Calculated properties

* Sc6UN8 (Fm-3m): r²SCAN magnetic moment per atom 0.0 μB/atom
* RbAgGaAlS4 (C2/c): r2SCANh magnetic moment per atom 0.0 μB/atom